Simulation summary

Q: What does HISS give for a Ga vacancy defect (Vac(Ga)) in monoclinic Ga₂O₃ (Ga site, CN = 4 (O), d_avg = 1.84 Å, M = 2 μB (q = -1), 1 μB (q = -2), metastable at q = -1) (remark: one charge is never the lowest (negative U); such values missed their lab check)?
A: The vertical optical emission energy, conduction band to defect, charge -1 before capture is 1.72 eV and the vertical excitation energy from the defect level to the CBM, initial charge state -2 is 4.68 eV.

Q: What does PBEsol ΔSCF on r2SCAN+rVV10 geometries give for a C atom (in CH3Ga; bonded to 3 H and Ga) of reacted GaMe3 (split into CH3Ga (on Ir) and 2 × CH3 (on Ir)) on pristine Ir(111) (adsorbed at a surface density of 0.98 × 10¹⁴ per cm²) (remark: its lab check passed, but had no case like this; other products may be lower)?
A: The binding energy of the C 1s photoemission line (zero at the Fermi level, calibrated using one measured line) is 283.63 eV.

Task: estimate the PW6B95-D3(BJ)//ωB97X-D3(BJ) result for an intermediate of the gas-phase addition MoO2Cl2 + BH3 → MoH(O)(BH2O)Cl2 (singlet, with both the old and the new bonds) (remark: not checked against measurements).
Answer: H − H(separated reactants) at 298 K -86.4 kJ mol⁻¹

Task: estimate the rev-vdW-DF2//r2SCAN+rVV10 result for the etch step *MoOCl2 + *Cl → MoOCl3(g) (the Mo is an adatom, and takes Cl from the terrace) on Mo(110) + 5.4 Cl nm⁻² (terrace) (1.12 nm² surface cell) (remark: not checked against measurements; the open-shell product is less sure).
Answer: ΔE_rxn (to separated products) 4.68 eV and energy to desorb the gaseous product from its lowest-energy adsorbed form found 4.73 eV

Task: estimate the rev-vdW-DF2 result for the reaction SiIN(CH3)2* → SiN(CH3)2* + I* on Si-terminated hexagonal MoSi2(10-11) (remark: the saddle has no imaginary mode on a rigid slab).
Answer: transition-state Si–I bond length for the bond being broken 2.75 angstrom, net adsorbate charge at the transition state from Bader analysis -0.22 e and E_ZPE(TS) − E_ZPE(IS) -0.03 eV

Task: estimate the r2SCAN-D4//ωB97X-D3(BJ) result for the gas-phase dissociative electron attachment e⁻ + SiH(OH) → SiH⁻ + OH (remark: not checked against measurements).
Answer: thermochemical onset at 0 K 3.52 eV

Task: estimate the DFT-r2SCAN result for Oᵢ diffusion in TiB₂ (space group P6/mmm) (highest-energy transition state of (001) in-plane migration, O neighboring 2 B).
Answer: shortest O-B interatomic distance 1.42 angstrom, O offset from the nearest ideal B position 1.09 angstrom and O jump distance 1.00 angstrom

Task: estimate the r2SCAN+rVV10 result for 2-atom Cu cluster on Cl-covered Si(100)-(2×1), each dimer atom bearing one Cl (unreacted on the surface) (remark: this method missed its lab check; an atom lies within the surface; rests on an intact structure that is metastable against reacting with the surface).
Answer: energy of the heaped or upright form less the flat-lying form 1.87 eV

Task: estimate the r2SCAN ΔSCF on r2SCAN+rVV10 geometries result for an I atom (in ISi; bonded to Si) of reacted SiI4 (split into ISi (on O and Ru) and 3 × I (on Ru)) on 0.25 ML O(hcp)/Ru(0001)-(2×2) (adsorbed at a surface density of 0.99 × 10¹⁴ per cm²) (remark: not checked against measurements; other products may be lower).
Answer: ΔEB(I 3d5/2) relative to Si-bonded I in SiI₄ gas with the surface's pre-adsorption work function added -1.85 eV, initial-state contribution to the iodine 3d5/2 chemical shift from iodine bonded to silicon in SiI₄ vapour, corrected by adding the adsorbate-free substrate's work function 0.12 eV and final-state term of ΔBE(I 3d5/2) vs. I bonded to Si in gas-phase SiI₄, after adding the work function Φ of the adsorbate-free surface -1.97 eV

Q: What does r2SCAN+rVV10 give for a 5-atom Ni cluster on TiN(111) capped by 1 ML O occupying the N sites of the following layer (most stable three-dimensional or standing geometry) (remark: an idealized termination)?
A: The closest Ni···Ni contact within the cluster is 2.25 angstrom, the closest contact with a surface O atom is 1.84 angstrom, the net Bader charge of the cluster is 1.45 e, the Σm_Hirshfeld over the cluster atoms (spin only) is 3.9 μ_B and the cluster adhesion energy referenced to the unrelaxed gas-phase cluster in its supported shape (positive means bound) is 5.04 eV.

Task: estimate the LAK on r2SCAN geometries result for an O atom (bonded to 1 In, 1 Ga and 2 Zn; 2.74 Å from the defect) at an O vacancy holding one H (charge +1; as H on metal; the missing O was bonded to 2 Ga and 1 Zn; nearest metals Ga at 1.7 Å, Ga at 1.9 Å, Zn at 2.0 Å, In at 3.2 Å and Zn at 3.4 Å) in amorphous multicomponent oxide with In, Ga and Zn cations in a mole ratio of 1:1:2 (remark: such values missed their lab check; a learned potential made the glass).
Answer: C_Q(¹⁷O) -2.62 MHz

Q: What does PBEsol + Landauer transport give for the Σ17 (223)[1-10] symmetric tilt grain boundary in bcc Nb (remark: the same calculation in r2SCAN missed its lab check)?
A: The RA is 0.515 fΩ m², the average electron reflection coefficient is 49.4 % and the Landauer conductance divided by cross-sectional area is 0.9594 ×10¹⁵ S/m².

Q: What does DFT-HSE06 give for an adatom of Au on free-standing puckered monolayer SnSe (remark: the defect holds the carrier little better than the perfect sheet does; the same atoms are lower as another defect; an unsure charge correction; such values missed their lab check)?
A: The charge-state transition level (−/2−) referenced to the VBM is 2.05 eV, the charge-state transition level (−/2−) under the CBM is -0.45 eV and the vacuum-aligned ε(-1/-2) is -2.72 eV.

Task: estimate the B2GP-PLYP-D3(BJ)//ωB97X-D3(BJ) result for the gas-phase bond fission of MoO₂ yielding MoO + O (remark: not checked against measurements).
Answer: bond strength (BDE, 0 K) 6.65 eV

Task: estimate the DFT-PBEsol result for wz-AlN with a cation-site La concentration of 8.33% ((0001) film, equibiaxial strain -3%, one SQS realization, cell contents Al₄₄La₄N₄₈) (remark: the same calculation in r2SCAN+rVV10 missed its lab check).
Answer: electronic dielectric constant in the basal plane 5.08 and ε∞ (E ∥ c) 5.34

Task: estimate the r2SCAN+rVV10 result for the band of the antisymmetric deformation of CH3 bonded to Si (4 modes per cell) at the reacting site after the step N-H* + SiMe2(NMe2)2 → N-SiMe2(NMe2)* + HNMe2 on β-Si₃N₄(0001) with 6.0 NH₂/nm² and 6.0 NH/nm² (cell area 1.5 nm²) (remark: not checked against measurements; the product may have lower forms).
Answer: IR intensity per cell with the field normal to the surface 4.2 km/mol

Task: estimate the LAK on r2SCAN geometries result for a Zn atom (bonded to 4 O; to 5 O without the defect; 2.45 Å from the defect) at an O vacancy (charge +2; the missing O was bonded to 3 In and 1 Zn; nearest metals In at 2.2 Å, In at 2.4 Å, Zn at 2.5 Å, In at 2.5 Å and Zn at 3.1 Å) in amorphous-phase InGaZnO₄ (remark: such values missed their lab check; a learned potential made the glass).
Answer: C_Q (e²qQ/h) of ⁶⁷Zn 21.9 MHz

Q: What does DFT-PBEsol give for Y–Gd co-doped polar o-phase HfO₂ (Pca2_1) with Y on 3.12% and Gd on 3.12% of cation sites, compensated by vacancies on 1.56% of O sites (zero external stress, single Hf₃₀YGdO₆₃ SQS cell, lowest-lying free (unconstrained) switching path found, 32-f.u. cell) (remark: not checked against measurements)?
A: The ferroelectric switching barrier is 50.8 meV per formula unit.

Q: What does LAK with a full core hole on r2SCAN geometries give for an O atom (neighbours Ga at 1.81 Å (which has 4 O), Zn at 1.94 Å (4 O), Ga at 1.98 Å (4 O); 2.94 Å from the defect) at an O vacancy (charge 0; the missing O was bonded to 1 In, 1 Ga and 2 Zn; nearest metals Ga at 1.6 Å, Zn at 1.7 Å, In at 2.4 Å, Zn at 2.6 Å and Zn at 3.3 Å) in amorphous multicomponent oxide with In, Ga and Zn cations in a mole ratio of 1:1:4 (remark: such values missed their lab check; a learned potential made the glass)?
A: The ΔE_onset (O K-edge XAS, relative to the same atom without the defect) is -0.56 eV and the shift in the center of gravity of the O K-edge absorption relative to the same atom without the defect is -0.08 eV.

Q: What does r2SCAN+rVV10 give for Ga-substituted polar orthorhombic Hf₀.₅Zr₀.₅O₂ with Ga on 6.25% of cation sites and 1.56% of the O sites vacant to compensate it (zero pressure, single Hf₁₅Zr₁₅Ga₂O₆₃ SQS realization, uniform (no nucleation or domain walls) switching through the tetragonal phase) (remark: this method missed its lab check; the tetragonal structure is distorted; real films switch at far lower fields)?
A: The forward intrinsic coercive field (maximum-slope estimate from the switching path) is 8.3 MV/cm and the ideal coercive field from the steepest point of the switching energy profile, backward is 4.9 MV/cm.

Q: What does DFT-HSE06 give for an Al–vacancy defect pair (Al(Si)–Vac(N)) in sinoite (Si₂N₂O) (charge +1, spin 1/2, about C1 symmetry, nucleus: N with 3 Si at 1.69 to 1.75 Å, 3.23 Å from the atom with the most spin) (remark: this charge is never the stable one; not fully relaxed)?
A: The ¹⁴N A-tensor eigenvalue of smallest magnitude is 6.08 MHz, the nitrogen-14 hyperfine interaction tensor eigenvalue with the middle absolute value is 6.21 MHz, the principal ¹⁴N hyperfine coupling constant of largest magnitude is 20.4 MHz and the part of the ¹⁴N hyperfine constant a_iso due to core-electron spin polarization is -4.54 MHz.

Task: estimate the RPBE//r2SCAN+rVV10 result for the etch step *OH + *OH → *O + H2O(g) (H2O forming from OH and a neighbouring OH; once the site has reacted with 2 HF) on adsorbate-free, SrO-terminated (001) slab of tetragonal SrTiO₃ (1.21 nm² surface cell) (remark: not checked against measurements; a better way to the gas may need less).
Answer: desorption energy of the volatile product 0.59 eV

Task: estimate the scalar-relativistic r2SCAN result for the argon–zinc neutral-atom pair in isolation (zero of energy at infinitely separated atoms, lowest electronic state obtained) (remark: not checked against measurements).
Answer: E_int at R = 0.5 Å 1045.9 eV, E_int at R = 0.6 Å 565.6 eV, E_int at R = 0.7 Å 317.7 eV, E_int at R = 0.8 Å 191.1 eV, E_int at R = 0.9 Å 122.0 eV and E_int at R = 1 Å 80.61 eV

Q: What does CCSD(T)//ωB97X-D3(BJ) give for the gas-phase dissociative electron attachment e⁻ + AsH2(SMe) → AsH2 + SMe⁻ (remark: not checked against measurements)?
A: The thermochemical onset at 0 K is 0.61 eV.

Q: What does r2SCAN+rVV10 give for trisilylamine adsorbed on bare α-quartz SiO2(0001), closed by siloxane bridges (0.70 intact molecules per nm²) (remark: not checked against measurements)?
A: The adsorption energy (negative if bound) is -0.42 eV.

Q: What does r2SCAN with HSE06 band edges give for C on Ce's site in ceria (CeO2) (space group Fm-3m) (in the growth that favours it most, with chemical potentials relative to the elements of -1.97 eV for C and -8.97 eV for Ce) (remark: not checked against measurements)?
A: The formation energy ΔEf with the Fermi level at the center of the bandgap is 2.85 eV.

Task: estimate the DFT-r2SCAN result for AlNi (space group Pm-3m) (under uniaxial strain perpendicular to (100), in-plane lattice parameters fixed) (remark: not checked against measurements; run without spin, though a magnetic state lies lower at the highest stress; in r2SCAN an instability sets in before the peak).
Answer: ideal strength under uniaxial strain (first maximum of the true stress) 35.5 GPa, critical engineering strain εc at peak tensile stress 57 % and theoretical strength as a fraction of the constrained modulus 0.152

Task: estimate the LDA on r2SCAN+rVV10 geometries result for a free-standing (111) slab of monoclinic (P21/c) Hf₀.₅Zr₀.₅O₂ with 5 cation layers (alternating planes of hafnium and zirconium, uptake of 4 H₂O per 49 Å² cell on each face) (remark: not checked against measurements).
Answer: ΔE vs. bulk m-phase (P21/c) and free H₂O at 0 K -160.3 meV per cation

Task: estimate the r2SCAN+rVV10 result for the P interstitial (Pᵢ) in cristobalite-like GeSe₂ (space group I-42d) (remark: this charge state isn't settled).
Answer: net atomic charge of P from Bader analysis, defect charge state -2 -0.23 e

Task: estimate the PBE0-D3(BJ)/SMD//B3LYP-D4 with 12 explicit outer waters result for the loss of H⁺ from [Mn(OH)₂(H₂O)₄]⁺ to give [Mn(OH)₃(H₂O)₃] in water (remark: the same calculation in ωB97M-V/SMD missed its lab check; the method's mean absolute error on like measurements is 2.2 log units).
Answer: −log Ka at 25 °C 4.4

Task: estimate the scalar-relativistic ωB97M-V result for the sulfur–iridium neutral-atom pair in isolation (head-on impact, CM-frame energies, lowest electronic state obtained) (remark: not checked against measurements; lacks spin-orbit coupling, which matters here).
Answer: distance of closest approach r0 at E = 1 eV 1.613 angstrom, distance of closest approach r0 at E = 3 eV 1.560 angstrom, distance of closest approach r0 at E = 10 eV 1.444 angstrom, distance of closest approach r0 at E = 30 eV 1.275 angstrom and distance of closest approach r0 at E = 100 eV 1.045 angstrom

Q: What does ωB97X-D3(BJ) give for gaseous GeCp2⁺ (doublet, in loosely held pieces, cation of: bis(cyclopentadienyl)germanium)?
A: The d_min(Ge–C) is 2.219 angstrom.